Computed values

We ran HSE on Gd_{C} in C (space group Fd-3m) and found that its minimum Gd–C interatomic distance in charge state +2 is 1.93 angstrom, its displacement of Gd from the lattice site in charge state +2 is 0.34 angstrom, its minimum Gd–C interatomic distance in charge state +1 is 1.91 angstrom, its displacement of Gd from the lattice site in charge state +1 is 0.31 angstrom, its minimum Gd–C interatomic distance in charge state 0 is 1.94 angstrom and its displacement of Gd from the lattice site in charge state 0 is 0.30 angstrom.
When a C atom (in C2H7InNO; bonded to 3 H and N; one of 2 alike) of the adsorbed product of the step O-In(NMe2)2* + H2O → O-In(NMe2)(OH)* + HNMe2 (earlier: In(NMe2)3 monomer binds at O-H and loses NMe2 as HNMe2) on amorphous InGaZnO4 with 6.9 OH per nm² (coverage 0.86 per nm²) is calculated with r2SCAN on r2SCAN+rVV10 geometries (remark: one small patch, and a learned potential made the glass; the surface is metastable, as it has a lower form; the product may have lower forms), the initial-state Bader charge of C (no core hole) is 0.34 e, the atoms-in-molecules (AIM) charge on C with the core vacancy present and its charge counted is -0.81 e, the adsorbate's uptake of Bader electrons in response to core ionisation (overstates the charge transfer) is 0.17 and the spread of the C 1s initial-state shifts across like atoms (highest minus lowest) is 0.08 eV.